{"compound": "K2MgF4", "space_group": "I4/mmm", "method": "HSE", "calculated Eg [eV]": 8.83}
{"compound": "DyPtIn", "space_group": "No. 189", "method": "r²SCAN", "remark": "4f levels left out", "calculated Eg [eV]": 0.00}
{"compound": "LiSn2P3O10", "space_group": "No. 14", "method": "HSE", "calculated Eg [eV]": 5.15}
{"compound": "Sn2GeSi", "space_group": "No. 122", "method": "HSE", "calculated Eg [eV]": 0.61}
{"compound": "BaBi2O4", "space_group": "No. 12", "method": "HSE", "calculated Eg [eV]": 3.78}
{"compound": "2H-CuAlO2", "method": "HSE", "calculated Eg [eV]": 3.48}
{"compound": "CeSbSe", "space_group": "P4/nmm", "method": "r2SCAN+rVV10", "calculated Eg [eV]": 0.00}
{"compound": "Fe9Ti7O24", "space_group": "P1", "method": "r2SCAN+U", "calculated Eg [eV]": 1.01}